Simulation summary

Task: estimate the transition-state theory on HSE06-D3(BJ)//r²SCAN+rVV10 result for the reaction AsH2C(CH3)3(g) → AsHC(CH3)3* + H* (dissociative adsorption) at the two atoms of one dimer (bare Si and bare Si) on 2×1-reconstructed Si(001), otherwise H-terminated (surface cell area 2.36 nm²) (remark: r2SCAN+rVV10 missed its lab check on barriers).
Answer: log10 of the rate constant of crossing the barrier in s⁻¹ (from the adsorbed state, 400 °C) 9.6, log10 of the rate constant of crossing the barrier in s⁻¹ (from the adsorbed state, 600 °C) 10.4, log10 of the rate constant of crossing the barrier in s⁻¹ (from the adsorbed state, 800 °C) 10.9 and log10 of the rate constant of crossing the barrier in s⁻¹ (from the adsorbed state, 1000 °C) 11.2

Task: estimate the transition-state theory on r²SCAN+rVV10 result for the reaction O-H* + SiMe3(NEt2) → O-SiMe2(NEt2)* + CH4 (first ligand exchange) on OH-terminated α-cristobalite SiO2(101), 4.9 single SiOH/nm² (surface cell area 1.63 nm²) (remark: this method missed its lab check on barriers).
Answer: log10 of the rate constant of crossing the barrier in s⁻¹ (from the adsorbed state, 100 °C) -13.0, log10 of the rate constant of crossing the barrier in s⁻¹ (from the adsorbed state, 200 °C) -7.5, log10 of the rate constant of crossing the barrier in s⁻¹ (from the adsorbed state, 300 °C) -3.9 and log10 of the rate constant of crossing the barrier in s⁻¹ (from the adsorbed state, 400 °C) -1.4

Q: What does transition-state theory on ωB97M-V//r²SCAN+rVV10 with a CCSD(T) cluster correction give for the reaction SiH3Cl(g) → SiH3* + Cl* (dissociative adsorption; SiH3 goes to the Ge atom and Cl to the Si atom) at the two atoms of one dimer (bare Si and bare Ge) on otherwise H-covered Si(001)-2×1 (2.36 nm² cell) (remark: r2SCAN+rVV10 missed its lab check on barriers)?
A: The log10 of the rate constant of crossing the barrier in s⁻¹ (from the adsorbed state, 800 °C) is 10.5 and the log10 of the rate constant of crossing the barrier in s⁻¹ (from the adsorbed state, 1000 °C) is 10.7.